DD-PBE0 gives O_i in low-density a-InGaZnO4 (ρ = 5.53 g/cm³) (at a site where it rests at charge 0 as a peroxide ion, with O bonded to Zn at 1.98 Å, In at 2.17 Å, and O bonded to Ga at 1.99 Å, Zn at 2.05 Å, In at 2.57 Å, Fermi level at the conduction band minimum, against ½O2) (remark: a learned potential made the glass; not checked against measurements, and a related check on crystals missed; one site in one model) a defect formation energy, q = 0 of 1.00 eV and a defect formation energy, q = -2 of -1.69 eV. optB88-vdW//rev-vdW-DF2 gives CHOH adsorbed on Mo(110) with an F precoverage of 7.1 nm⁻² (1.12 nm² cell) (remark: the same calculation in rev-vdW-DF2 missed its lab check on clean surfaces; the layer rearranges into a higher form than its reference, and a lower one may exist) a reaction energy to form it from the gases CH4, H2O and H2 of 1.38 eV. RPBE//rev-vdW-DF2 predicts that C2 adsorbed on Ru(10-15) with an O precoverage of 14.8 nm⁻² (1.35 nm² cell) (remark: the same calculation in rev-vdW-DF2 missed its lab check on clean surfaces; the layer rearranges into a higher form than its reference, and a lower one may exist; the search may have missed a lower arrangement of the layer) has a ΔE_form (ref. CH4(g) and H2(g)) of 5.71 eV and a change in E_ads with respect to the pristine surface (positive = less strongly bound) of 3.07 eV. rev-vdW-DF2 predicts that Ir(EtCp) adsorbed on Ir(211) (remark: this method missed its lab check) has a formation energy referenced to solid Ir and gas-phase CH4 and H2 of 4.55 eV.